Simulation summary

Formula  Symmetry  Method  Volume [Å³ per atom]
ordered Ge₀.₅Sn₀.₅S₀.₅Te₀.₅  P2/m, monoclinic  r2SCAN  25.7
Fe₂Pd₂Ni₃  C2/m, monoclinic  PET-OMat-S (machine-learned potential)  12.0